Computed values

NiSi₂, (1 1 1) facet, fluorite structure, unreconstructed, terminated by a complete Si-Ni-Si trilayer by RPBE on rescaled PBEsol geometries (remark: not checked against measurements) => surface formation energy 0.89 J/m^2
a free-standing (100) film of 6 cation layers cut from polar orthorhombic (Pca21) ZrO2, polar axis c, with 2 × (O replaced by 2 F) on each face per 26 Å² cell by one-shot HSE06 on r²SCAN+rVV10 orbitals and geometries (remark: not checked against measurements) => surface formation energy (mean of both faces, relative to the crystal and free HF and H2O at 0 K) -1.10 J/m^2, excess energy over the bulk monoclinic (P21/c) polymorph and free HF and H₂O molecules at 0 K -231.9 meV per cation, polymorph energy of the bulk from which the slab was cut, measured from the monoclinic (P21/c) bulk 62.4 meV per cation, surface reaction energy for HF on the bare film, per O swapped for 2 F with H₂O eliminated (negative if downhill) -1.985 eV, shift in bulk-based ionization potential from the bare-slab value (averaged over both surfaces) 1.59 eV
a free-standing (001) film of 6 cation layers cut from monoclinic (P21/c) HfO2, at -3% biaxial strain, bare by r²SCAN+rVV10 (remark: not checked against measurements) => surface formation energy (mean of both faces, relative to the equally strained crystal) 1.87 J/m^2, energy relative to the unstrained bulk monoclinic (P21/c) phase 573.3 meV per cation, parent-crystal energy at the film's strain, referenced to the bulk monoclinic P21/c phase at zero strain 90.9 meV per cation, vacuum-level difference ΔE_vac between the two sides (absolute value) 0.00 eV
isolated slab of 6 cation layers cleaved from bulk brookite TiO₂ parallel to (001), bare slab, Miller indices for a 9.2 × 5.4 × 5.1 Å cell by PBEsol on r²SCAN+rVV10 geometries (remark: not checked against measurements) => surface formation energy (mean of both faces) 1.03 J/m^2, vacuum-level difference ΔE_vac between the two sides (absolute value) 0.00 eV
freestanding (111)-oriented cubic fluorite CeO₂ (Fm-3m) film 6 cation layers thick, bare surfaces by PBEsol on r²SCAN+rVV10 geometries (remark: not checked against measurements) => surface formation energy (mean of both faces) 0.83 J/m^2, energy relative to the bulk cubic (fluorite, Fm-3m) phase 219.3 meV per cation, vacuum-level difference ΔE_vac between the two sides (absolute value) 0.00 eV
freestanding AlN thin film with (112̄0) orientation and 10 cation layers derived from the wurtzite structure (P63mc), bare surfaces by LDA on r²SCAN+rVV10 geometries (remark: not checked against measurements) => surface formation energy (mean of both faces) 2.58 J/m^2, energy above the bulk wurtzite phase (P63mc) 430.0 meV per cation, vacuum-level difference ΔE_vac between the two sides (absolute value) 0.00 eV
WAl₅ in P6₃22, (101̄2) facet, outer planes as cut: Al2/AlW/Al2/AlW at depths of 0.0/0.5/1.0/1.5 Å by RPBE//rev-vdW-DF2 (remark: not checked against measurements) => surface formation energy (at mid-range chemical potentials) 1.88 J/m^2
a free-standing (110) film of 6 cation layers cut from tetragonal (P42/nmc) Hf0.5Zr0.5O2, indexed on a 3.6 × 3.6 × 5.2 Å cell, Hf and Zr in alternate planes, with 1 H2O taken up on each face per 26 Å² cell by LDA on r²SCAN+rVV10 geometries (remark: the same calculation in r2SCAN+rVV10 missed its lab check; it may have no barrier to the lower form; only metastable) => surface formation energy (mean of both faces, relative to the crystal and free H2O at 0 K) 0.69 J/m^2, energy of adsorption on the initially bare film, per H₂O (negative when energetically favoured) -2.456 eV
CuAl₂ in I4/mcm, (3 1 0) facet, outer planes as cut: Al/Al/Al/Al at depths of 0.0/0.1/1.3/1.4 Å, axes: 6.0 × 6.0 × 4.9 Å by optB88-vdW//rev-vdW-DF2 (remark: not checked against measurements) => surface formation energy (at mid-range chemical potentials) 1.14 J/m^2
freestanding (100)-oriented film of θ-phase Al₂O₃ (C2/m, 6 cation layers thick), 11.8 × 2.9 × 5.6 Å cell setting, 2×1 lateral supercell, uptake of 3 H₂O per 33 Å² of each surface by r²SCAN on r²SCAN+rVV10 geometries (remark: the same calculation in r2SCAN+rVV10 missed its lab check) => surface formation energy (mean of both faces, relative to the crystal and free H2O at 0 K) -0.32 J/m^2, energy of adsorption on the initially bare film, per H₂O (negative when energetically favoured) -0.759 eV
CuAl in C2/m, (0 0 1) facet, outer planes as cut: Cu/Cu/Al/AlCu at depths of 0.0/0.1/1.3/1.4 Å, axes: 12.1 × 4.1 × 6.9 Å by r²SCAN+rVV10//rev-vdW-DF2 (remark: not checked against measurements) => surface formation energy (at mid-range chemical potentials) 2.03 J/m^2
Al₃Sc in Pm3̄m, (1 0 0) facet, outer planes as cut: AlSc/Al2/AlSc/Al2 at depths of 0.0/2.0/4.1/6.1 Å by RPBE//rev-vdW-DF2 (remark: not checked against measurements) => surface formation energy (at mid-range chemical potentials) 1.18 J/m^2
free-standing (110) film of 8 cation layers cut from zinc blende (F-43m) ZnO, bare slab, Miller indices for a 4.5 × 4.5 × 4.5 Å cell by HSE06 on r²SCAN+rVV10 geometries (remark: not checked against measurements) => surface formation energy (mean of both faces) 1.02 J/m^2, energy above the bulk wurtzite phase (P63mc) 255.9 meV per cation, energy of the crystal that it was cut from relative to the bulk wurtzite (P63mc) phase 22.5 meV per cation, vacuum-level difference ΔE_vac between the two sides (absolute value) 0.00 eV
free-standing β-Ga₂O₃ (100) slab (C2/m phase) with 6 cation layers, Miller indices based on a 12.2 × 3.0 × 5.8 Å unit cell, relaxed in-plane lattice constants, areas taken before relaxation, unpassivated by LDA on r²SCAN+rVV10 geometries (remark: not checked against measurements) => surface formation energy (mean of both faces) 0.71 J/m^2, energy relative to the bulk β (C2/m) phase 130.0 meV per cation, vacuum-level difference ΔE_vac between the two sides (absolute value) 0.00 eV
free-standing (10-10) film of 2 cation layers cut from hexagonal (P-3m1) La2O3, bare slab, Miller indices for a 3.9 × 3.9 × 6.1 Å cell by LDA on r²SCAN+rVV10 geometries (remark: not checked against measurements; it may have no barrier to the lower form; only metastable) => surface formation energy (mean of both faces) 1.53 J/m^2, energy relative to the bulk hexagonal (P-3m1) phase 1136.9 meV per cation, vacuum-level difference ΔE_vac between the two sides (absolute value) 0.00 eV
VSi₂ in P6₂22, (101̄3) facet, outer planes as cut: V2/Si/Si2/V at depths of 0.0/0.3/0.6/0.9 Å by rev-vdW-DF2 (remark: not checked against measurements) => surface formation energy (at mid-range chemical potentials) 2.91 J/m^2, surface formation energy (Si-poor limit) 2.83 J/m^2, surface formation energy (Si-rich limit) 2.99 J/m^2
Co in P63/mmc, (11-24) surface, unreconstructed, vicinal to (0001) by LDA on rescaled PBEsol geometries (remark: not checked against measurements) => surface formation energy 3.39 J/m^2; vs lab value: Co (Fm-3m): mean surface energy 2.282 J/m² (high temperature, near melting point)
freestanding GaN thin film with (101̄0) orientation and 6 cation layers derived from the wurtzite structure (P63mc), 2×1 surface unit cell, area 33 Å², H₂O adsorbed on both sides, 1 on each by r²SCAN on r²SCAN+rVV10 geometries (remark: the same calculation in r2SCAN+rVV10 missed its lab check) => surface formation energy (mean of both faces, relative to the crystal and free H2O at 0 K) 0.62 J/m^2, energy of adsorption on the initially bare film, per H₂O (negative when energetically favoured) -2.591 eV
MoSi₂, (4 3 -1) surface, C11b structure, unreconstructed, vicinal to (110), second lowest-energy edge termination in PBEsol at midway chemical potentials, whose least coordinated atom is Si with 5 neighbours, with 1 more Si atom per period than the crystal and its terraces would have by LDA on rescaled PBEsol geometries (remark: not checked against measurements) => surface formation energy (chemical potentials midway between the pure elements' limits) 2.67 J/m^2
IrSi in Pnma, (1 0 2) facet, outer planes as cut: Ir/Ir/Si/Ir at depths of 0.0/0.5/1.1/1.4 Å, axes: 5.6 × 3.3 × 6.3 Å by RPBE//rev-vdW-DF2 (remark: not checked against measurements) => surface formation energy (at mid-range chemical potentials) 2.07 J/m^2
TiSi2 in Fddd, (111) surface, outer planes as cut: Si/Si/Si/Si at depths of 0.0/0.9/1.2/2.2 Å, axes: 4.8 × 8.3 × 8.5 Å by RPBE//rev-vdW-DF2 (remark: not checked against measurements) => surface formation energy (at mid-range chemical potentials) 1.69 J/m^2
a free-standing (101) film of 5 cation layers cut from rutile (P42/mnm) SnO2, bare by r²SCAN on r²SCAN+rVV10 geometries (remark: not checked against measurements) => surface formation energy (mean of both faces) 1.73 J/m^2, total energy referenced to the bulk rutile structure (space group P42/mnm) 585.4 meV per cation, vacuum-level difference ΔE_vac between the two sides (absolute value) 0.00 eV